Simulation summary

Task: estimate the PBE result for the (001) surface of scheelite-type CaMoO4 (space group I41/a) (5.8 Å film).
Answer: VBM depth below vacuum 7.44 eV

Task: estimate the LDA result for diamond cubic Si (001) (hydrogen-terminated film, 8.2 Å thick).
Answer: VBM depth below vacuum 5.19 eV

Task: estimate the LDA result for KLaTi2O6 (100) (space group I-42m) (thickness t = 10.9 Å).
Answer: VBM depth below vacuum 6.48 eV

Q: What does PBE+SOC give for GaAl2PAs2 (010) (space group Imm2) (thickness t = 6.0 Å)?
A: The VBM depth below vacuum is 5.35 eV.

Task: estimate the AM05 result for ordered Ge0.4Si0.6 (001) (space group C2/m) (hydrogen-terminated film, 5.3 Å thick).
Answer: VBM depth below vacuum 5.12 eV

Q: What does LAK give for a 2D sheet of ZrSn3S8 (space group P2/m) (N = 2 layers)?
A: The VBM depth below vacuum is 7.09 eV.

Task: estimate the r2SCAN result for a 2D sheet of CdGeCl6.
Answer: VBM depth below vacuum 8.05 eV

Task: estimate the PBEsol result for BeF2 (10-11) (space group P6222) (thickness t = 13.3 Å).
Answer: VBM depth below vacuum 8.85 eV

Q: What does r2SCAN give for Ga2NAs (100) (space group Pmn21) (thickness t = 7.1 Å)?
A: The VBM depth below vacuum is 5.47 eV.

Q: What does PBE give for Pb3SeTe2 (11-20) (space group P-3m1) (thickness t = 4.6 Å)?
A: The VBM depth below vacuum is 4.77 eV.

Task: estimate the LDA result for HfSnO4 (001) (space group P21/m) (thickness t = 13.6 Å).
Answer: VBM depth below vacuum 6.97 eV

Q: What does PBE+D3(BJ) give for a 2D sheet of ordered YBiSe1.5Te1.5 (space group Cm) (1L nanosheet) (remark: doubtful)?
A: The VBM depth below vacuum is 5.09 eV.